NbRuB (Pmma, no. 51), (201) surface plane by DFT-r2SCAN => H2O adsorption energy ΔE_ads in the molecular state from r2SCAN -1.03 eV
Ti2TaMo2 (I4/mmm, no. 139), (110) surface plane by DFT-r2SCAN => H2O adsorption energy ΔE_ads in the molecular state from r2SCAN -0.86 eV
YFe4Al8 (I4/mmm, no. 139), (100) surface plane by DFT-r2SCAN => H2O adsorption energy ΔE_ads in the molecular state from r2SCAN -0.76 eV
cubic dititanium carbide, (100) surface plane by DFT-r2SCAN => H2O adsorption energy ΔE_ads in the molecular state from r2SCAN -0.74 eV
Sr2NiRh3 (R-3m), (01-12) surface by DFT-r2SCAN => H2O adsorption energy ΔE_ads in the molecular state from r2SCAN -0.94 eV
La3Pt4In7 (C2/m, no. 12), (100) surface plane by DFT-r2SCAN => H2O adsorption energy ΔE_ads in the molecular state from r2SCAN -0.83 eV
ordered TaW2.5Mo2.5 (C2/m, no. 12), (001) surface plane by DFT-r2SCAN => H2O adsorption energy ΔE_ads in the molecular state from r2SCAN -0.79 eV
Mn2Ir (Cmcm, no. 63), (131) surface plane by DFT-r2SCAN => H2O adsorption energy ΔE_ads in the molecular state from r2SCAN -0.55 eV
ε-Ti2N (P42/mnm), (210) surface by DFT-r2SCAN => H2O adsorption energy ΔE_ads in the molecular state from r2SCAN -1.34 eV
CaLa2Sb2 (I4/mmm), (110) surface by DFT-r2SCAN => H2O adsorption energy ΔE_ads in the molecular state from r2SCAN -1.01 eV
MnCoSi2 (P2_1, no. 4), (100) surface plane by DFT-r2SCAN => H2O adsorption energy ΔE_ads in the molecular state from r2SCAN -0.69 eV
V2Sb (I4/mmm, no. 139), (100) surface plane by DFT-r2SCAN => H2O adsorption energy ΔE_ads in the molecular state from r2SCAN -1.27 eV
ordered Hf0.5Ti0.5N (P4/mmm, no. 123), (001) surface plane by DFT-r2SCAN => H2O adsorption energy ΔE_ads in the molecular state from r2SCAN -0.72 eV
Nb4CrSi3 (I4/mcm, no. 140), (321) surface plane by DFT-r2SCAN => H2O adsorption energy ΔE_ads in the molecular state from r2SCAN -0.99 eV
cubic niobium-three-tin, (110) surface plane by DFT-r2SCAN => H2O adsorption energy ΔE_ads in the molecular state from r2SCAN -1.13 eV
ZrTa2B4 (Immm, no. 71), (112) surface plane by DFT-r2SCAN => H2O adsorption energy ΔE_ads in the molecular state from r2SCAN -1.11 eV
Ti2Ni3Rh3 (Pmmm, no. 47), (112) surface plane by DFT-r2SCAN => H2O adsorption energy ΔE_ads in the molecular state from r2SCAN -0.84 eV
VO (vanadium(II) oxide) (Pmmn, no. 59), (010) surface plane by DFT-r2SCAN => H2O adsorption energy ΔE_ads in the molecular state from r2SCAN -0.75 eV
anti-Ruddlesden-Popper Ca4Sb2O (I4/mmm, no. 139), (001) surface plane by DFT-r2SCAN => H2O adsorption energy ΔE_ads in the molecular state from r2SCAN -0.86 eV
NiO (Fm-3m), (100) surface by DFT-r2SCAN => H2O adsorption energy ΔE_ads in the molecular state from r2SCAN -0.61 eV
Nb3Sb (Pm-3n), (211) surface by DFT-r2SCAN => H2O adsorption energy ΔE_ads in the molecular state from r2SCAN -0.98 eV
L12-ordered CoPd3, (111) surface plane by DFT-r2SCAN => H2O adsorption energy ΔE_ads in the molecular state from r2SCAN -0.57 eV
MgCu2 (Fd-3m, no. 227), (111) surface plane by DFT-r2SCAN => H2O adsorption energy ΔE_ads in the molecular state from r2SCAN -0.77 eV
Ni5Si2 (Cccm, no. 66), (130) surface plane by DFT-r2SCAN => H2O adsorption energy ΔE_ads in the molecular state from r2SCAN -0.64 eV
NiFe2Se4 (C2/m), (20-1) surface by DFT-r2SCAN => H2O adsorption energy ΔE_ads in the molecular state from r2SCAN -0.32 eV
CeIn2Bi (P4/mmm, no. 123), (111) surface plane by DFT-r2SCAN => H2O adsorption energy ΔE_ads in the molecular state from r2SCAN -0.87 eV
CsCl-type RhIn (Pm-3m, no. 221), (210) surface plane by DFT-r2SCAN => H2O adsorption energy ΔE_ads in the molecular state from r2SCAN -0.46 eV
ThRu2B2 (Fddd, no. 70), (111) surface plane by DFT-r2SCAN => H2O adsorption energy ΔE_ads in the molecular state from r2SCAN -1.12 eV
stannite copper zinc tin sulphide, (001) surface plane by DFT-r2SCAN => H2O adsorption energy ΔE_ads in the molecular state from r2SCAN -0.43 eV
ScNi5 (P6/mmm), (10-10) surface by DFT-r2SCAN => H2O adsorption energy ΔE_ads in the molecular state from r2SCAN -0.89 eV
Hf5Ge3 (P6_3/mcm, no. 193), (0001) surface plane by DFT-r2SCAN => H2O adsorption energy ΔE_ads in the molecular state from r2SCAN -1.03 eV
TiIrGe (Pnma, no. 62), (210) surface plane by DFT-r2SCAN => H2O adsorption energy ΔE_ads in the molecular state from r2SCAN -0.99 eV